First-principles data

| compound | space group | case | theory | remark | result |
|---|---|---|---|---|---|
| Y6IrO12 | R-3, #148 | - | r2SCAN meta-GGA | doubtful | conduction-band effective mass 2.39 m0 |
| La5Y3Sb8 | R-3m, #166 | under biaxial strain of +2.25% in the (0001) plane | PET-OMAD-S (machine-learned potential) | - | V/N 32 Å3/atom |
| Ba2RhPdSn4 | Amm2, #38 | - | r2SCAN meta-GGA | - | cell length a 7.758 Å; b lattice parameter 4.409 Å; c lattice constant 12.77 Å; density 7.287 g/cm3; mean nearest-neighbor separation 2.929 Å; minimum first-shell distance around Sn 2.744 Å |
| M-type LuTaO4 | C2/c, #15 | under biaxial strain of +0.5% in the (001) plane | DFT (PBEsol) | - | hole eff. mass (directional harmonic avg.) 1.797 m0; E_strain 0.376 meV per atom; mean in-plane stress σ∥ (positive = tensile) 1.305 GPa |